compound; space group; case; method; remark; electron affinity [eV]
SnSi8C; Cm; (010) facet, 3.7 Å thick layer; r2SCAN; -; 4.41
Cs2ThI6; P-3m1; (10-10) surface, 21.7 Å film; SOGGA; -; 2.38
HfS2; Fd-3m; (001) facet, 7.7 Å thick layer; HSE06; -; 4.72
ScAgSe2; P212121; (010) surface, 9.8 Å film; LDA; -; 4.81
Hf3N4; R-3m; (11-20) facet, 5.1 Å thick layer; HSE12; -; 2.10
BiNO4; Aem2; two-dimensional structure, 1 monolayer; r2SCAN+D3(BJ); -; 5.12
Sr2SiF8; C2/m; (001) facet, 4.4 Å thick layer; r2SCAN; -; 1.00
SrB2C2; P4/mbm; (100) surface, 5.4 Å film; r2SCAN; -; 2.58
Pb2Sn2HgS5; Cm; (010) surface, 6.2 Å film; LDA; -; 4.28
In3GaNAs3; Cm; (010) facet, 10.1 Å thick layer; HSE06; -; 4.38
Ca2GeP2; Cmc2_1; (100) facet, 7.6 Å thick layer; r2SCAN; -; 2.52
CaPb2O2Cl2; -; sheet; r2SCAN; -; 2.80
PtSSe; P-3m1; sheet, 1 layer; rev-vdW-DF2; doubtful; 4.34
Pb2CdS2Se; P1; (010) facet, 4.2 Å thick layer; HSE06; -; 3.20
Pb3SSe2; P21/m; (010) surface, 8.5 Å film; r2SCAN; -; 3.27
K4InBr5; I4/m; (001) facet, 13.1 Å thick layer; PBEsol+D3; -; 1.64
LiGaPb2O6; P-31m; (10-10) facet, 14.0 Å thick layer; r2SCAN; -; 6.07
BaPdS2; -; slab model of the (110) surface, t ≈ 11 Å, outermost Ba atoms replaced with Ca; r2SCAN; -; 3.73
SiTe2; P2_1/c; two-dimensional structure, 1 monolayer; HSE06+D3; -; 3.39
Sr2OTe; Cmcm; (110) surface, 4.1 Å film; HSE06; -; 1.83
WMoS3Se; -; S_W⁰ in a sheet, 36-atom simulation cell; PBEsol; doubtful; 4.96
Pb2O3; Pnma; (001) facet, 8.8 Å thick layer; PBEsol; -; 4.38
monoclinic LaNbO4; -; (110) facet, 4.9 Å thick layer; HLE17; -; 5.46
ScIn4N5; I4/m; (100) surface, 7.3 Å film; r2SCAN; doubtful: the cells may differ in a second way, such as a distortion that only some of them made, so their differences needn't come from the stated change; 4.38
CdPo; F-43m; (110) facet, 11.8 Å thick layer; PBEsol; -; 4.25
Cd4SnS4Se; R3m; (11-20) facet, 3.9 Å thick layer; LDA; -; 3.94
CaBiO2I; I4mm; (100) facet, 8.0 Å thick layer; r2SCAN; -; 2.85
CuHgSI; Pna2_1; (010) facet, 12.5 Å thick layer; HISS; -; 3.90
Sb6SSe3Te5; Cm; sheet, 1 layer; rVV10; doubtful; 4.69
RbMgBi; P4/nmm; (100) facet, 9.9 Å thick layer; HSE06; -; 2.60
MgPb2I6; C2/m; two-dimensional structure, 3-layer-thick film; HISS+SOC; -; 4.06
InGa3P3Sb; P3m1; (11-20) facet, 8.1 Å thick layer; HISS+SOC; -; 3.60